At the r2SCAN+rVV10 level, one Ta atom on free-standing monolayer 1H-WSe2 with a vacancy of one W and three of its Se neighbours (cut from the upper face) (remark: this method missed its lab check) shows a binding energy at the most stable site, relative to the free atom (positive = bound) of 9.51 eV, a transition-state energy relative to the isolated atom, for passage through the sheet of -8.95 eV, an adsorption energy at the most stable site relative to bulk Ta, negative if more stable than the bulk of -1.21 eV, a relative energy of the pass-through transition state (zero: Ta atom in its bulk) of -0.65 eV, a ΔE at the most stable site, relative to an adatom on the defect-free sheet of -7.53 eV and a transition-state energy for passing through the sheet, relative to an adatom on the pristine sheet of -6.96 eV. At the r2SCAN+rVV10 level, the etch step (*Si)SiF3 + HCl(g) → *SiH + SiClF3(g) (HCl breaking the last Si-Si back bond; once the site has reacted with 2 F2) on Si(100)-(2×1):F with one F per dimer atom (1.18 nm² cell) (remark: may include the relief of strain in an etched pit) shows a change in zero-point energy from isolated reactants to isolated products of 0.05 eV. At the ωB97M-V//ωB97X-D3(BJ) level, SbCl3(OH2)⁺ → Cl⁺ + SbCl2(OH2) in the gas phase (remark: not checked against measurements) shows a dissociation energy (T = 0 K) of 6.75 eV. According to HSE06-D3(BJ)//r2SCAN+rVV10, the reaction TiCl3* + F* + HCl(g) → TiCl4* + HF(g) at a top Ti atom (originally bonded to 4 O and 2 F) on fluorinated anatase TiO2(101) carrying 10.3 F/nm² (1.16 nm² cell) (remark: not checked against measurements; a state may be metastable) has a reaction energy of ligand uptake of 0.14 eV. At the HSE06 on r2SCAN geometries level, an O atom (bonded to 3 In; 3.61 Å from the defect) at interstitial H (charge -1; as a hydroxyl; nearest metals Ga at 2.4 Å, In at 2.6 Å, In at 2.8 Å, Ga at 2.8 Å and In at 2.8 Å) in low-density a-InGaZnO4 (ρ = 5.53 g/cm³) (remark: such values missed their lab check; a learned potential made the glass; the structure isn't a minimum in HSE06; metals trap two of the electrons, and in HSE06 such forms are almost never as stable as charge +1; includes a lasting rearrangement of the glass) shows an oxygen-17 quadrupolar coupling C_Q of 3.66 MHz. At the TASK on r2SCAN geometries level, Si3Ge (space group P-4m2) in which Bi replaces 0.694% of the Si atoms (2.5×10²⁰ cm⁻³) (ordered alloy, periodic array of neutral dopants, site beside 2 Si and 2 Ge, at the undoped r2SCAN lattice, site symmetry mm2, no spin-orbit coupling) (remark: not checked against measurements; another form is close in energy, and other methods may prefer it) shows an impurity scattering potential for electrons (rms matrix element times cell volume) at q = 0.38 Å⁻¹ and 0.18 eV from the conduction band edge of 130 eV Å³. According to transition-state theory on PBE0-D3(BJ), the gas-phase reaction Ta(NEt2)5 → Ta(NHEt)(NEt2)4 + C2H4 (remark: not checked against measurements) has a log10 of the high-pressure-limit unimolecular rate constant k∞ in s⁻¹ at 200 °C of -18.4, a log10 of the high-pressure-limit unimolecular rate constant k∞ in s⁻¹ at 300 °C of -12.9 and a log10 of the high-pressure-limit unimolecular rate constant k∞ in s⁻¹ at 400 °C of -8.9. According to r2SCAN, a Zn atom (bonded to 5 O; 3.92 Å from the defect) at an O vacancy holding one H (charge -1; as H on metal; the missing O was bonded to 1 In and 3 Zn; nearest metals Zn at 1.8 Å, Zn at 2.2 Å, In at 2.3 Å, Zn at 2.5 Å and Zn at 3.1 Å) in non-crystalline In-Zn oxide of metal composition In:Zn = 1:5 (remark: not checked against measurements; a learned potential made the glass; it may ionize in a larger cell; metals trap two of the electrons, and in HSE06 such forms are almost never as stable as charge +1; without the cell's charged background, about 0.2 eV higher per unit of positive charge; with the core hole its sign may differ) has an initial-state zinc 1s core-electron binding energy minus its mean value in the film without defects of -0.06 eV and a change in the atom's initial-state Zn 1s binding energy on introducing the defect of -0.20 eV. At the CCSD(T)//ωB97X-D3(BJ) level, the gas-phase dissociative electron attachment e⁻ + SbH2(SiMe3) → SbH2 + SiMe3⁻ (remark: not checked against measurements) shows a thermochemical threshold Eth(0 K) of 1.66 eV. According to rev-vdW-DF2, I transfer from adsorbed cyclo[CH(SiI3)CHCHCHCH] to the Si-terminated RhSi(011) surface (MnP type, indexed with b < a < c) to form adsorbed cyclo[CH(SiI2)CHCHCHCH] (remark: the barrier may be too low, as DFT didn't follow the whole path) has a transition-state I–Si bond length for the bond being broken of 3.46 Å, an imaginary frequency of the transition state (magnitude, rigid slab) of 11 cm-1, a q_Bader(ads) at the TS of -1.53 e and a ΔZPE‡ (forward) of -0.04 eV. At the PBE0-D3(BJ) on r2SCAN+rVV10 geometries level, the reaction Si-C + HF → Si-F + H-C of one molecule with one Si-C bond in SiBCN (amorphous, 8 at% H, model formula Si28B24N54C8H10) (at one 1.98 Å bond picked for a low transition state, with the attacked Si bonded to 3 N and 1 C, and the leaving C to 1 B and 3 Si at angles of 97°, 102° and 136° to the bond) (remark: the glass is a bond-switching model; this glass's gap and easiest reactions may be those of defects; the molecule splits at another bond first) shows a calculated Γ-point band gap of the product supercell of 3.84 eV. According to r2SCAN+rVV10, a β-Ga2O3 film (C2/m phase, (100) orientation, free-standing, 6 cation layers) (indexed on a 12.2 × 3.0 × 5.8 Å cell, 2×1 cell, with 4 HF taken up on each face per 35 Å² cell) (remark: the same calculation in HSE06 missed its lab check; some molecules are loosely bound and turn easily; sensitive to the arrangement of H; the k-mesh can miss a band edge) has a bulk-referenced ionization potential (average of the two surfaces) of 8.34 eV.